Calculated properties

We ran r²SCAN+rVV10 on A15 Mo3Os (Pm-3n, #223) and found that its bulk modulus is 312 GPa.
We ran r2SCAN on La5C2I9 (P-1) and found that its density is 5.45 g/cm³, its energy above competing phases is 45 meV/atom and its cohesive energy is 4.40 eV/atom.
We ran r2SCAN on the (001) surface of Zr2PdSb3 (P-4m2) and found that its surface energy is 0.77 J/m².
We ran r2SCAN on Y6MgFe2 (Immm, #71) and found that its mean energy of a set of vacancies is 0.96 eV.
We ran r2SCAN on a (010)-oriented surface of ThGe2 (thorium digermanide) (Cmmm, #65) (remark: on (010), with the saddle 0.42 eV below the gas) and found that its barrier to splitting gaseous H2O in r2SCAN is 0.00 eV.
We ran r²SCAN+rVV10 on Ho5BiTe5 (C2/m, #12) and found that its energy of formation is -1.54 eV per atom.
We ran r2SCAN on the (100) surface of MgHf3N4 (I4/mmm) and found that its work function is 1.91 eV.
When Pt4Ag (R-3m, #166) is calculated with r2SCAN, the computed band gap is 0.00 eV.
When Ba2Ag4Cd5 (Fmmm, #69) is calculated with r2SCAN, the density is 7.38 g/cm³, the energy above competing phases is 22 meV/atom, the cohesive energy is 2.14 eV/atom and the states at Fermi level is 0.56 per eV per atom.
When Y3Co4 (Immm, #71) is calculated with r2SCAN, the shear modulus is 38 GPa and the Young's modulus is 98 GPa.
We ran r2SCAN on the (120) surface of Sc3Si (P42/n) and found that its surface energy is 1.32 J/m².
We ran r²SCAN+rVV10 on Sn4(CO3)I6·H2O (P2_1/m, #11) and found that its volume is 24.9 Å³ per atom.
When a (021)-oriented surface of Hf3MoZn2 (Cmmm, #65) is calculated with r2SCAN, the work function is 3.82 eV.
When LuBiTe3 (R3m, #160) is calculated with r²SCAN+rVV10, the volume is 33.6 Å³ per atom.
We ran r²SCAN+rVV10 on Bi4Sb2Se9 (P-3m1, #164) and found that its net moment is 0.00 μB per atom.
When fluorite-type radium fluoride is calculated with HSE06, the net moment is 0.00 μB per atom.